First-principles data

crystal	space group	system	method	remark	result
trigonal Sr₂MgS₃	P3̄m1	-	DFT (PBEsol)	-	lowest optical phonon at the zone centre (negative if imaginary) 91.14 cm⁻¹; mean electronic relative permittivity 5.240; long-wavelength refractive index (mean over directions) 2.289; birefringence (extraordinary less ordinary index) 0.012
tetragonal Nb₅MnAu₄	P4/mmm	-	hybrid DFT (HSE06)	-	energy of formation 0.08 eV/atom
monoclinic CBr₂OS	P2₁/c	-	rVV10	-	volume 23.5 Å³/atom
monoclinic CBr₃F₃Ge	C2/m	at 2 GPa	HSE06+D3	-	lattice constant a 11.89 Å; lattice constant b 9.038 Å; lattice constant c 6.414 Å; density 3.675 g/cm³; mean distance to the nearest neighbour 1.766 Å; shortest distance from C to its first shell of neighbours 1.338 Å
Mn4Ni5	I4/mmm	+1.5% biaxial strain in the (001) plane	CHGNet 0.3.0 (machine-learned potential)	not the ground state	volume 12.0 Å³/atom
rhombohedral Cd₄Be₃S₆Se	R3m	-	hybrid DFT (HSE06)	doubtful: it includes the strain energy of another functional's geometry	energy of formation -0.76 eV/atom
Sn3GePb10	R3m	-	DFT-LDA	-	computed band gap 0.00 eV
Au3InSn3	R-3	-	rev-vdW-DF2	doubtful: it includes the strain energy of another functional's geometry	energy of formation -0.10 eV/atom